Within RPBE, Pd/Ru(0001), 90 °C is found to have a lowest energy of exchange with the subsurface layer of 1.26 eV.
MgZnO2 (space group R-3m, rhombohedral) was studied in r²SCAN+rVV10, where its cell volume per atom equals 9.4 A^3/atom.
Within DFT (r2SCAN), a neutral O vacancy in Na2SnTeO6 (space group P6322) is found to have an E_f(VX) for the most electronegative element X of 3.36 eV and a total magnetic moment change ΔM upon vacancy formation of 0.00 Bohr magnetons.
Within DFT-PBE, CaAu (space group I4_1/amd, tetragonal) is found to have a density ρ of 7.54 g/cm3, an energy above the convex hull of competing phases of 22 meV/atom, an E_coh per atom of 3.27 eV atom⁻¹ and an electronic density of states at the Fermi level N(EF) of 0.54 per eV per atom.